Simulation summary

rev-vdW-DF2 gives adsorbed SiClI on silicon-terminated MoSi2(10-11) (hexagonal polymorph) (remark: the surface itself rearranges) a shortest bond between an Si atom of the adsorbate and an Si atom of the surface of 2.38 angstrom, a nearest surface Mo distance from adsorbate Si of 2.49 angstrom, a nearest surface Si distance from adsorbate I of 2.80 angstrom, an internal Cl-Si bond length of the adsorbate of 2.09 angstrom and an internal Si-I bond length of the adsorbate of 2.70 angstrom.
rev-vdW-DF2 gives SiH3SiH2SiH2_ad on the mixed Ni–Si termination of NiSi(111) already covered by Si adatoms at an areal density of 2.6 nm⁻² (cell cross-section 1.16 nm^2) a shortest bond between an Si atom of the adsorbate and an Si atom of the surface of 2.35 angstrom, a maximum Si–H bond distance in the adsorbate of 1.50 angstrom and a longest Si-Si bond length in the adsorbate of 2.36 angstrom.